We ran DFT (PBEsol) on monoclinic Cs3RbPd2Te4 (C2) (remark: doubtful) and found that its static dielectric constant is 10.9.
When rhombohedral Pb4GeS4Se (R3m) is calculated with SevenNet-l3i5 (machine-learned potential), the minimum optical phonon frequency ω_min at the Γ point (imaginary modes negative) is -58.57 1/cm.
When orthorhombic NbMo4Si (Amm2) is calculated with r²SCAN+SOC, the calculated band gap is 0.00 eV.
We ran r2SCAN meta-GGA on BaLaPd2Sb2 (P-3m1) and found that its minimum optical phonon frequency ω_min at the Γ point (imaginary modes negative) is 50.25 1/cm.